DFT results

LaYBi2 (R-3m, #166), neutral Li interstitial (Li_i), 28-atom cell, μ_i = μ_i(pure element) by PBEsol -> E_form -0.03 eV